| crystal | symmetry | method | magnetic moment [μB/atom] |
|---|---|---|---|
| Na3LiMg(SO4)3 | Ia-3 | DFT (r2SCAN) | 0.00 |
| W2Co3Ge | P63/mmc | DFT (PBEsol) | 0.00 |
| Ge | P222 | r2SCAN+rVV10 | 0.00 |
| CuZnAlTe₃ | Cm | r2SCAN+rVV10 | 0.00 |